First-principles data

* HfTi3N4 in Cmmm: DFT (r2SCAN) surface formation energy of the most favourable termination of the easiest face at the N-rich extreme 1.37 J/m², electron work function for the energetically most favorable surface orientation and termination in the nitrogen-rich limit 2.38 eV
* LuScO2I2 in Pmm2, #25: r2SCAN+rVV10 average volume per atom 24 Å³ per atom
* MgHg2Cd2Se5(10-1) in C2, #5: r2SCAN+rVV10 specific surface energy 0.4 J/m²
* ZnRhB4C16N16 in C2/m, #12: r2SCAN+rVV10 average volume per atom 15 Å³ per atom
* Li2TeCl6 in P321, #150: hybrid DFT (HSE06) theoretical Eg^dir 3.78 eV
* Ti3W in P21/m, (10-1) surface: DFT (r2SCAN) WF 3.6 eV
* ThCu2Ga2 in P4/nmm, #129: DFT (r2SCAN) incompressibility 118 GPa
* La2Cu3Zn2 in Cmcm, #63: r2SCAN+rVV10 formation energy -0.2 eV atom⁻¹
* Fe6Ga in C2/m, #12: DFT (r2SCAN) crystal density 8.04 g/cm^3, E_hull (compound itself excluded from the hull) 1 meV atom⁻¹, cohesive energy 4.48 eV atom⁻¹, DOS(EF) 0.51 per eV per atom
* rock-salt NbC in Fm-3m, #225, NSP calculation: r2SCAN+rVV10 formation energy -0.7 eV atom⁻¹ [measured: NbC (Fm-3m): formation enthalpy = -138 kJ/mol (298 K)]
* Ge2BP in I-42d, #122: DFT (r2SCAN) average volume per atom 17 Å³ per atom
* Cu2GaAlO4 in P-3m1, neutral O vacancy: DFT (r2SCAN) total magnetic moment change ΔM upon vacancy formation 0.00 μB
* Zr3GaO(130) in Cmcm, #63: DFT (r2SCAN) r²SCAN adsorption energy of H -1.41 eV
* MgHgTe2 in I-42d, #122: hybrid DFT (HSE06) theoretical bandgap energy 1.6 eV
* Mn5Si3-type Zr5Si3(0001): r2SCAN+rVV10 WF 3.3 eV
* Sc2ZrO in Cmmm: DFT (r2SCAN) E_surf for the lowest-energy termination of the most easily formed face 1.30 J/m², Φ (lowest-energy face, lowest-energy termination) 3.53 eV
* Li2Ag5Cd5 in P3m1, #156: r2SCAN+rVV10 crystal density 8.68 g/cm^3, E_hull (compound itself excluded from the hull) 16 meV atom⁻¹, cohesive energy 2.28 eV atom⁻¹, DOS(EF) 0.27 per eV per atom
* NbCoRu(010) in Imma, #74: DFT (r2SCAN) specific surface energy 2.7 J/m²
* Ti3PtN in Cmcm, #63: DFT (r2SCAN) incompressibility 204 GPa
* Sr6Ga5N in R-3c, (10-14) surface: DFT (r2SCAN) WF 2.7 eV
* La3MgN(210) in Pm-3m, #221: DFT (r2SCAN) specific surface energy 0.9 J/m²
* Sr6YRh(BO3)6 in R-3: a search for hops corrected in HSE06 (with a learned potential, which alone relaxed some or all structures) lowest barrier to long-range interstitial Cu migration with the HSE06 hybrid functional 0.648 eV
* InGaAl2O6 in C2/m, #12: r2SCAN+rVV10 shear elastic modulus 75 GPa, modulus of elasticity 194 GPa
* Ba12CuRu3O28 in P1, #1: hybrid DFT (HSE06) theoretical bandgap energy 0.4 eV